Calculated properties

Formula; Symmetry; Functional; Result
LaYAgZn; #216; r²SCAN; "PDOS(EF) of lanthanum 5d orbitals per eV per atom of La 1.03; PDOS(EF) of lanthanum 4f orbitals per eV per atom of La 0.11; PDOS(EF) of yttrium 4d orbitals per eV per atom of Y 0.79; PDOS(EF) of silver 4d orbitals per eV per atom of Ag 0.078; PDOS(EF) of zinc 3d orbitals per eV per atom of Zn 0.010"
BaNiCuZn; #160; r²SCAN; "PDOS(EF) of barium 5d orbitals per eV per atom of Ba 0.60; PDOS(EF) of nickel 3d orbitals per eV per atom of Ni 0.55; PDOS(EF) of copper 3d orbitals per eV per atom of Cu 0.10; PDOS(EF) of zinc 3d orbitals per eV per atom of Zn 0.014"
HoAuGe; P63mc; r²SCAN; "PDOS(EF) of holmium 5d orbitals per eV per atom of Ho 0.21; PDOS(EF) of gold 5d orbitals per eV per atom of Au 0.030; PDOS(EF) of germanium 4s orbitals per eV per atom of Ge 0.006; PDOS(EF) of germanium 4p orbitals per eV per atom of Ge 0.046"
SrNiSn2; #166; r²SCAN; "PDOS(EF) of strontium 4d orbitals per eV per atom of Sr 0.35; PDOS(EF) of nickel 3d orbitals per eV per atom of Ni 0.34; PDOS(EF) of tin 5s orbitals per eV per atom of Sn 0.016; PDOS(EF) of tin 5p orbitals per eV per atom of Sn 0.29"
HfPdIn; P-62c; r²SCAN; "PDOS(EF) of hafnium 5d orbitals per eV per atom of Hf 0.66; PDOS(EF) of palladium 4d orbitals per eV per atom of Pd 0.13; PDOS(EF) of indium 5s orbitals per eV per atom of In 0.019; PDOS(EF) of indium 5p orbitals per eV per atom of In 0.16"
IrZn13; C2/m; r²SCAN; "PDOS(EF) of iridium 5d orbitals per eV per atom of Ir 0.24; PDOS(EF) of zinc 3d orbitals per eV per atom of Zn 0.005"
Mg6ZnAl2; #189; r²SCAN; "PDOS(EF) of zinc 3d orbitals per eV per atom of Zn 0.006; PDOS(EF) of aluminum 3p orbitals per eV per atom of Al 0.73"
Hf9In2Ga; #123; r²SCAN; "PDOS(EF) of hafnium 5d orbitals per eV per atom of Hf 0.78; PDOS(EF) of indium 5s orbitals per eV per atom of In 0.018; PDOS(EF) of indium 5p orbitals per eV per atom of In 0.23; PDOS(EF) of gallium 4s orbitals per eV per atom of Ga 0.020; PDOS(EF) of gallium 4p orbitals per eV per atom of Ga 0.23"
NiRh6Ir2; #2; r²SCAN; "PDOS(EF) of nickel 3d orbitals per eV per atom of Ni 1.20; PDOS(EF) of rhodium 4d orbitals per eV per atom of Rh 1.26; PDOS(EF) of iridium 5d orbitals per eV per atom of Ir 1.21"
SrNiPuS3; #63; r²SCAN; "PDOS(EF) of strontium 4d orbitals per eV per atom of Sr 0.046; PDOS(EF) of nickel 3d orbitals per eV per atom of Ni 0.80; PDOS(EF) of plutonium 6d orbitals per eV per atom of Pu 0.074; PDOS(EF) of plutonium 5f orbitals per eV per atom of Pu 1.84; PDOS(EF) of sulfur 3p orbitals per eV per atom of S 0.075"
NiAu2Te2; #72; r²SCAN; "PDOS(EF) of nickel 3d orbitals per eV per atom of Ni 0.86; PDOS(EF) of gold 5d orbitals per eV per atom of Au 0.20; PDOS(EF) of tellurium 5s orbitals per eV per atom of Te 0.030; PDOS(EF) of tellurium 5p orbitals per eV per atom of Te 0.70"
NiMnSnSe3; #11; r²SCAN+rVV10; "PDOS(EF) of nickel 3d orbitals per eV per atom of Ni 0.89; PDOS(EF) of manganese 3d orbitals per eV per atom of Mn 0.11; PDOS(EF) of tin 5s orbitals per eV per atom of Sn 0.11; PDOS(EF) of tin 5p orbitals per eV per atom of Sn 0.061; PDOS(EF) of selenium 4p orbitals per eV per atom of Se 0.28"